{"compound": "reaction HI* → H* + I* on Ru/Si-terminated CsCl-type RuSi(110) precovered with 5.1 I per nm²", "system": "A = 0.97 nm²", "method": "RPBE//rev-vdW-DF2", "remark": "not checked against measurements; the layer rearranges into a higher form than its reference, and a lower one may exist", "ΔE of reaction with adsorbates at infinite separation [eV]": -0.21}
{"compound": "amorphous porous organosilicate (SiCOH) with a 2:3 molar ratio of methyl groups to silicon (Si27C18O45H54 structural model)", "system": "reaction Si-CH3 + CH3OH → Si-OCH3 + CH4 of one molecule with one Si-CH3 bond, one low-TS site: 1.84 Å Si–C bond, target Si with 3 O and 1 C nearest neighbours, departing C with 3 H and 1 Si nearest neighbours at angles of 111°, 111° and 112° to the bond, prior to the molecule's approach", "method": "r2SCAN+rVV10", "remark": "the glass is a bond-switching model", "Bader atomic charge Q of the attacked silicon centre [e]": 3.16, "partial charge (Bader) on the leaving C [e]": -0.78}
{"compound": "Si3N4(0001) (β phase, clean surface)", "system": "gain peak (mostly the C-H stretch of CH3 bonded to two Si) in the infrared difference spectrum (after less before, reacting groups only, field normal to the surface, 20 cm-1 line width) of the step SiMe3(NMe2) → SiMe3* + NMe2*, simulation cell of 1.5 nm²", "method": "r2SCAN+rVV10", "remark": "not checked against measurements; the product may have lower forms", "IR intensity gained per cell (single-line equivalent at equal height) [km/mol]": 24}
{"compound": "amorphous In-Zn-O with In:Zn = 1:5", "system": "Zn atom (bonded to 4 O; 2.38 Å from the defect) at interstitial H (charge +1; as a hydroxyl; nearest metals Zn at 2.3 Å, Zn at 2.4 Å, Zn at 2.5 Å, Zn at 2.5 Å and Zn at 2.8 Å)", "method": "r2SCAN meta-GGA", "remark": "not checked against measurements; a learned potential made the glass; without the cell's charged background, about 0.2 eV higher per unit of positive charge; with the core hole its sign may differ", "initial-state contribution to the Zn 1s binding energy shift from the average over Zn atoms in the defect-free film [eV]": 0.28, "initial-state Zn 1s core-level binding energy shift relative to the same atom in the defect-free structure [eV]": 0.17}
{"compound": "silicon-rich a-SiN:H ([H] = 13 at.%, cell composition Si52N56H16)", "system": "reaction Si-Si + HCl → Si-Cl + H-Si of one molecule with one Si-Si bond, averaged over 3 representative bonds", "method": "r2SCAN on r2SCAN+rVV10 geometries", "remark": "barely checked against measurements; the glass is a bond-switching model; probably about 0.2 eV too low, to judge by coupled cluster on molecules; many such bonds gave no path; at some sites the attacked bond doesn't fully break", "energy of the transition state with respect to the separated reactants (free molecule and glass) [eV]": 2.86, "E_act with respect to the molecule's most favorable state next to the bond [eV]": 0.64}
{"compound": "threefold-coordinated Si atom with one dangling bond and three Si neighbours, near the interface between HfO2 and Si(001)", "system": "0.6 Å into the Si from interface 1, the upper (001) face of Si against HfO2, total charge -1, reaction: Si-H → H in one of that atom's back bonds", "method": "r2SCAN + harmonic transition-state theory", "remark": "one path at one site in one model; a carrier stays in the bands, so the reacting atoms have another charge; only H's modes are counted; no tunnelling; the same calculation in HSE06 missed its lab check", "k_H/k_D for the forward reaction at 125 °C": 1.8, "k_H/k_D for the forward reaction at 400 °C": 1.6}
{"compound": "CoCp(CO)2 adsorbed on Si(111), with one Cl on each top Si atom", "system": "adsorbed as the whole molecule, 0.87 per square nanometre", "method": "r2SCAN+rVV10", "remark": "not checked against measurements", "E_ad (negative values indicate attraction to the surface) [eV]": -0.44}
{"compound": "a-InGaZnO4 surface at a coverage of 6.9 OH/nm²", "system": "band of the bend of OH bonded to Ga and In (the lower in wavenumber of 2 such; one mode per cell) at the reacting site after the step O-ZrCl3* + H2O → O-ZrCl2(OH)* + HCl (earlier: ZrCl4 binds at O-H and loses Cl as HCl), simulation cell of 1.2 nm²", "method": "DFT (PBEsol)", "remark": "not checked against measurements; one small patch, and a learned potential made the glass; other bonds also changed, which the equation doesn't show; the product may have lower forms; rough, from few k-points", "in-plane infrared intensity I_x + I_y per cell [km/mol]": 46}